Calculations on ABW-type CsFeSiO₄ with HSE06 yield a calculated band gap of 4.6 eV. With r2SCAN, we obtain for Mo2 O5 (space group I4₁/amd, no. 141) a volume of 13 Å³/atom. Calculations on the (100) surface of AgInS2 (space group Fd-3m) with r2SCAN yield a surface energy of 0.4 J/m2. Calculations on Fe4 Mg3 Mn1 Mo4 O16 (space group Cm, no. 8) with r2SCAN+U yield a bulk modulus of 173 GPa. With r2SCAN+rVV10, we obtain for Hf2MoO7 (space group P21) a density of 7.97 g/cm³ and a cohesive energy of 7.04 eV/atom. Calculations on Cd4 Ni1 O5 (space group C2/m, no. 12) with r2SCAN+U yield a volume of 12 Å³/atom. With HSE06 with spin-orbit coupling, we obtain for As1 Bi3 Mg6 (space group R3̄, no. 148) an excess of the least direct gap over the band gap by HSE06 with spin-orbit coupling of 0.00 eV and a narrowing of HSE06's band gap by spin-orbit coupling of 0.38 eV. With r2SCAN, we obtain for B1 Ru3 (space group R3̄c, no. 167) a volume of 12 Å³/atom.